Computed values

Crystal, Space group, Method, Remark, Formation energy from the elements [eV atom⁻¹]
In3Al3PN5, "P3m1, no. 156", WC, doubtful: it includes the strain energy of another functional's geometry, -0.58